Simulation summary

Calculations on an In atom (bonded to 5 O; 3.06 Å from the defect) at interstitial H (charge +1; as a hydroxyl; nearest metals Ga at 2.3 Å, Ga at 2.6 Å, In at 2.8 Å, In at 3.1 Å and In at 3.1 Å) in amorphous InGaZnO4 (cooled at 3 K/ps) with r2SCAN meta-GGA (remark: not checked against measurements; a learned potential made the glass; without the cell's charged background, about 0.2 eV higher per unit of positive charge; with the core hole its sign may differ) yield an initial-state In 1s binding-energy shift (relative to its element's mean in the defect-free film) of 0.22 eV and an initial-state In 1s binding-energy shift (relative to the same atom without the defect) of 0.23 eV.